Simulation summary

Q: What does r2SCAN with spin–orbit coupling give for La₂ZrS₅ [Pnma]?
A: The number density of carriers of each sign without doping at 600 K is 5.7e+13 cm^-3.

Q: What does r2SCAN+rVV10 with HSE06 band edges give for a film of orthorhombic Bi₂S₃ (100) on cubic CeO₂ (110)?
A: The ΔEc (Bi₂S₃ relative to CeO₂) is -0.73 eV.